Task: estimate the r2SCAN result for BaBi2Ga2O7 (C2, No. 5).
Answer: theoretical least direct gap 3.51 eV and theoretical band gap with spin-orbit coupling 3.31 eV

Q: What does r2SCAN give for Zn2VO3(PO4) (Cm, No. 8)?
A: The theoretical least direct gap is 2.76 eV.

Q: What does r²SCAN+U+rVV10 give for VSe2F5 (P-1)?
A: The theoretical least direct gap is 0.31 eV.

Task: estimate the r2SCAN result for lithium cadmium borate (LiCdBO3) (P-1, No. 2).
Answer: theoretical least direct gap 3.14 eV

Q: What does r2SCAN give for BaUO4 (Pbcm)?
A: The theoretical least direct gap is 2.37 eV and the theoretical band gap with spin-orbit coupling is 1.87 eV.

Q: What does r2SCAN give for AgBiF5 (C2/c)?
A: The theoretical least direct gap is 0.45 eV and the theoretical band gap with spin-orbit coupling is 0.15 eV.

Q: What does r²SCAN+rVV10 give for PbSb2Te4 (R-3m, No. 166)?
A: The theoretical least direct gap is 0.48 eV and the theoretical band gap with spin-orbit coupling is 0.00 eV.

Task: estimate the r2SCAN result for Ba2PdZrO6 (Fm-3m, No. 225).
Answer: theoretical least direct gap 1.46 eV

Q: What does r2SCAN give for Tl2SnO3 (Pnma, No. 62)?
A: The theoretical least direct gap is 1.75 eV and the theoretical band gap with spin-orbit coupling is 1.39 eV.

Task: estimate the r2SCAN result for Mn4P6N12S (I-43m, No. 217).
Answer: theoretical least direct gap 3.20 eV

Task: estimate the r²SCAN+rVV10 result for Sr4OBr6 (P63mc, No. 186).
Answer: theoretical least direct gap 5.10 eV

Q: What does r²SCAN+U give for YNi2SbO6 (R3, No. 146)?
A: The theoretical least direct gap is 3.33 eV and the theoretical band gap with spin-orbit coupling is 3.23 eV.

Q: What does r2SCAN give for NaNdO2 (I41/amd, No. 141) (remark: 4f levels left out)?
A: The theoretical least direct gap is 4.08 eV.

Task: estimate the r2SCAN result for MgNb2O4 (Pbcm, No. 57).
Answer: theoretical least direct gap 1.77 eV